Al5 Co1 Rh4(110) slab (No. 123), thickness t = 8.3 Å; DFT-PBEsol; net magnetization: 0.0 Bohr magnetons per atom
Co3 Si1 U2(10-10) slab (No. 194), thickness t = 4.4 Å; rVV10; net magnetization: 0.6 Bohr magnetons per atom
Fe4 Ti3 V1(110) slab (No. 123), thickness t = 6.1 Å; DFT-r2SCAN (remark: doubtful); net magnetization: 0.3 Bohr magnetons per atom
Fe2Ge (I4/mmm), (100) surface, 7.6 Å film; DFT-HSE06; net magnetization: 2.0 Bohr magnetons per atom
Fe1 Pt8(100) slab (No. 139), thickness t = 8.3 Å; DFT-HSE06; net magnetization: 0.8 Bohr magnetons per atom
Co4 Fe1(110) slab (No. 87), thickness t = 13.2 Å; DFT-r2SCAN; net magnetization: 2.1 Bohr magnetons per atom
Co1 Ir1(11-20) slab (No. 187), thickness t = 4.0 Å; DFT (LDA); net magnetization: 0.9 Bohr magnetons per atom
Ca4FeO5 (I4/m), (100) surface, 7.3 Å film; DFT-r2SCAN; net magnetization: 0.4 Bohr magnetons per atom
CoNiCu (P4mm); DFT (LDA); net magnetization: 0.7 Bohr magnetons per atom
FePt2Au, (11-20) film, about 8 Å thick, with Cu for the outermost Au; DFT (LDA); net magnetization: 0.9 Bohr magnetons per atom
Gd1 Pd2 Si1 (No. 62); DFT-HSE06; net magnetization: 1.8 Bohr magnetons per atom
Fe1 La3 Mn1 O14 Sb3 (No. 166); BEEF-vdW; net magnetization: 0.4 Bohr magnetons per atom
Pt3 Ru1, (110) film, ~10 Å slab cut parallel to {100} of the cubic parent structure, with Au occupying the outermost Pt sites; DFT-PBEsol; net magnetization: 0.2 Bohr magnetons per atom
Er1 Pd2 Sn1, (110) film, approximately 9 Å thick, with La on the outermost Er sites; DFT-PBEsol (remark: doubtful); net magnetization: 0.3 Bohr magnetons per atom
Fe1 Mn2 Ni3 Pd3 (No. 155); DFT-r2SCAN (remark: not the ground state); net magnetization: 1.5 Bohr magnetons per atom
Ni7 Pt5(001) slab (No. 12), thickness t = 11.0 Å; DFT-PBEsol; net magnetization: 0.5 Bohr magnetons per atom
I1 Te1 V1 (No. 11), sheet, N = 2 layers; MVS; net magnetization: 0.7 Bohr magnetons per atom
Gd1 O4 V1, (100) film, approximately 7 Å thick, with Se on the outermost O sites; HISS; net magnetization: 1.2 Bohr magnetons per atom
Zr3MoV2Si3 (Amm2); DFT (LDA); net magnetization: 0.2 Bohr magnetons per atom
Co7 Fe1 (No. 187); DFT-HSE06; net magnetization: 1.9 Bohr magnetons per atom
S4 Sn1 V1 (No. 12); HSE06+D3(BJ); net magnetization: 0.2 Bohr magnetons per atom
O5 Ti1 V2(001) slab (No. 63), thickness t = 9.7 Å; DFT-r2SCAN; net magnetization: 0.5 Bohr magnetons per atom
Ag1 Cu2 Ru1, (11-20) film, approximately 8 Å thick, with Mg on the outermost Ag sites; DFT-HSE06; net magnetization: 0.3 Bohr magnetons per atom
Al2 Co1 Cu2(110) slab (No. 107), thickness t = 4.2 Å; DFT-r2SCAN; net magnetization: 0.3 Bohr magnetons per atom
Fe1 Li1 O6 Si2(001) slab (No. 15), thickness t = 9.9 Å; DFT-PBEsol (remark: not the ground state); net magnetization: 0.5 Bohr magnetons per atom
TiRh2Al3, (110) film, about 8 Å thick (on the ordered crystal's own axes), with Ru for the outermost Al; DFT-PBEsol (remark: doubtful); net magnetization: 0.1 Bohr magnetons per atom
rhombohedral La2CoMnO6(11-20) slab, thickness t = 10.9 Å; DFT-HSE06; net magnetization: 0.6 Bohr magnetons per atom
Co1 Pt1 (No. 164); BEEF-vdW; net magnetization: 1.1 Bohr magnetons per atom [experiment: Co1 Pt1 (CuAu type, P4/mmm): saturation moment per atom 1 μB (0 K, ordered state)]
In5 Ti2, (100) film, approximately 10 Å thick, with Cd on the outermost In sites; HSE12s; net magnetization: 0.4 Bohr magnetons per atom
Fe1 Ta1 Te3 (No. 11), sheet, 1-layer slab; DFT (LDA); net magnetization: 0.4 Bohr magnetons per atom
F4 Li1 V1 (No. 65); DFT (LDA); net magnetization: 0.3 Bohr magnetons per atom
Co5 Nb1 Sc4(101) slab (No. 123), thickness t = 12.1 Å; DFT-HSE06; net magnetization: 0.4 Bohr magnetons per atom